{"formula": "wurtzite AlN", "sg": "P63mc", "case": "W on Al's site, charge +1, 2 unpaired electrons, no free-carrier scattering, averaged over directions", "xc": "HSE06 (partly with r2SCAN force constants) + T-matrix and Boltzmann transport", "remark": "the same calculation in r2SCAN missed its lab check on dopants that give free carriers; the defect's scattering is probably a little low; leaves out scattering by the defect's spin or reorientation", "threshold defect concentration (lowering the lattice thermal conductivity at 300 K by 10%) [cm⁻³]": 1.4e+18, "threshold defect concentration (lowering the lattice thermal conductivity at 300 K by 50%) [cm⁻³]": 3.4e+19}
{"formula": "4H-carborundum", "case": "Ga_C center, 4H polytype, C(h) site, q = -1, no phonon-carrier scattering, directionally averaged", "xc": "HSE06 (partly with r2SCAN force constants) + T-matrix and Boltzmann transport", "remark": "the same calculation in r2SCAN missed its lab check on dopants that give free carriers; the defect's scattering is probably a little low", "threshold defect concentration (lowering the lattice thermal conductivity at 300 K by 10%) [cm⁻³]": 1.7e+18, "threshold defect concentration (lowering the lattice thermal conductivity at 300 K by 50%) [cm⁻³]": 4.5e+19}